crystal	case	method	remark	total electron-impact ionization cross section at 50 eV [Å²]	total electron-impact ionization cross section at 70 eV [Å²]	total electron-impact ionization cross section at 100 eV [Å²]	total electron-impact ionization cross section at 200 eV [Å²]	total electron-impact ionization cross section at 500 eV [Å²]	total electron-impact ionization cross section at 1000 eV [Å²]
gaseous Cr(C2Me2)(CO)4	name: (2-butyne)tetracarbonylchromium	binary-encounter-Bethe (BEB) theory on G0W0 levels//ωB97X-D3(BJ)	not checked against measurements	24.0	26.2	26.3	22.0	13.5	8.35
gaseous CoCp(SMe2)	name: (cyclopentadienyl)(dimethyl sulfide)cobalt	binary-encounter-Bethe (BEB) theory on G0W0 levels//ωB97X-D3(BJ)	not checked against measurements	26.3	27.8	27.3	22.3	13.6	8.37
gaseous RhCp(CO)(SMe2)	name: carbonyl(cyclopentadienyl)(dimethyl sulfide)rhodium	binary-encounter-Bethe (BEB) theory on G0W0 levels//ωB97X-D3(BJ)	not checked against measurements	32.2	33.7	32.7	25.9	15.2	9.22
gaseous TeMe	name: methyltellurium	binary-encounter-Bethe (BEB) theory on G0W0 levels//ωB97X-D3(BJ)	not checked against measurements	9.17	9.02	8.26	6.03	3.32	1.96